{"formula": "LiCuNpTe₃", "sg": "Pmma, no. 51", "xc": "r2SCAN+rVV10", "total magnetic moment per atom [μB per atom]": 0.00}
{"formula": "Mn₂Pt₉Zn", "sg": "P4/mmm, no. 123", "xc": "r2SCAN", "total magnetic moment per atom [μB per atom]": 0.75}